DFT results

At the HSE06 with independent particles, at long wavelengths level, TiSnO4 in Cmmm shows a zero-frequency IPA birefringence from the HSE06 band structure of 0.170 and an independent-particle refractive index n(λ → ∞) from the HSE06 band structure of 2.10.